First-principles data

r2SCAN + Landauer transport gives Ni at the Σ = 9 (114)[1-10] symmetric tilt grain boundary in bcc W (substitutional solute on the W site, 4.69 atoms nm⁻²) (remark: this method missed its lab check on pure metals' clean boundaries; the functionals differ widely on the added resistance; may not be converged) a solute-induced increase in specific grain boundary resistance of 0.44 fΩ m², an area-normalized resistance of 1.77 fΩ m², an average reflection probability R of 60.6 % and a specific Landauer conductance (per unit area) of 0.3430 ×10¹⁵ S/m².

LAK + Landauer transport gives boron at the Σ17 (410)[001] symmetric tilt grain boundary in fcc copper (interstitial impurity, 1.26 impurity atoms per nm²) (remark: the same calculation in r2SCAN missed its lab check on pure metals' clean boundaries; may not be converged) a solute-induced increase in specific grain boundary resistance of 0.036 fΩ m², an area-normalized resistance of 0.170 fΩ m², an average reflection probability R of 16.1 % and a specific Landauer conductance (per unit area) of 0.9507 ×10¹⁵ S/m².

LAK + Landauer transport predicts that Zn substituting for Al at the Σ3 (111)[1-10] symmetric tilt grain boundary in CsCl-type RuAl (areal solute density 3.24 atoms/nm²) (remark: the same calculation in r2SCAN missed its lab check on pure metals' clean boundaries; may not be converged) has a solute-induced increase in specific grain boundary resistance of -0.090 fΩ m², an area-normalized resistance of 1.44 fΩ m², an average reflection probability R of 66.6 % and a specific Landauer conductance (per unit area) of 0.4625 ×10¹⁵ S/m².

PBEsol with spin–orbit coupling + Landauer transport gives Cl solute at the Σ9 (114)[1-10] STGB in fcc Ir (substitutional solute on the Ir site, 3.19 atoms nm⁻²) (remark: the same calculation in r2SCAN missed its lab check on pure metals' clean boundaries; a lower structure may exist; may not be converged) a solute-induced increase in specific grain boundary resistance of 0.187 fΩ m², an area-normalized resistance of 0.772 fΩ m², an average reflection probability R of 60.1 % and a specific Landauer conductance (per unit area) of 0.7783 ×10¹⁵ S/m².

r2SCAN + Landauer transport predicts that Cu solute at the Σ9 (114)[1-10] STGB in fcc Rh (substitutional solute on the Rh site, 0.82 atoms nm⁻²) (remark: this method missed its lab check on pure metals' clean boundaries; may not be converged) has a solute-induced increase in specific grain boundary resistance of 0.023 fΩ m², an area-normalized resistance of 0.433 fΩ m², an average reflection probability R of 50.7 % and a specific Landauer conductance (per unit area) of 1.171 ×10¹⁵ S/m².

r2SCAN + Landauer transport predicts that the Ru impurity in a Σ3(110) twist boundary of BCC Mo (substitutional solute on the Mo site, 1.19 atoms nm⁻²) (remark: this method missed its lab check on pure metals' clean boundaries; may not be converged) has a solute-induced increase in specific grain boundary resistance of -0.009 fΩ m², an area-normalized resistance of 0.751 fΩ m², an average reflection probability R of 46.5 % and a specific Landauer conductance (per unit area) of 0.6191 ×10¹⁵ S/m².

r2SCAN + Landauer transport gives Ni substituted on the Cu site at the (211) twin boundary in CuAl2 (θ phase) (areal solute density 2.71 atoms/nm²) (remark: this method missed its lab check on pure metals' clean boundaries; may include another fault beside the boundary; may not be converged) a solute-induced increase in specific grain boundary resistance of 0.029 fΩ m², an area-normalized resistance of 0.943 fΩ m², an average reflection probability R of 47.3 % and a specific Landauer conductance (per unit area) of 0.5016 ×10¹⁵ S/m².

r2SCAN + Landauer transport gives Ti at the coherent twin boundary of a Σ3 (111)[1-10] symmetric tilt bicrystal of fcc Al (substitutional solute on the Al site, 2.89 atoms nm⁻²) (remark: this method missed its lab check on pure metals' clean boundaries; the solute hardly binds there; the solute's site lies off the boundary plane; may not be converged) a solute-induced increase in specific grain boundary resistance of 0.332 fΩ m², an area-normalized resistance of 0.468 fΩ m², an average reflection probability R of 39.6 % and a specific Landauer conductance (per unit area) of 0.8454 ×10¹⁵ S/m².

PBEsol + Landauer transport predicts that Mg substituting for Ti at the (131) twin boundary in C54 TiSi2 (2.74 solute atoms per nm², with a the shortest axis and c the longest) (remark: the same calculation in r2SCAN missed its lab check on pure metals' clean boundaries; may not be converged) has a solute-induced increase in specific grain boundary resistance of 0.22 fΩ m², an area-normalized resistance of 2.14 fΩ m², an average reflection probability R of 57.1 % and a specific Landauer conductance (per unit area) of 0.2669 ×10¹⁵ S/m².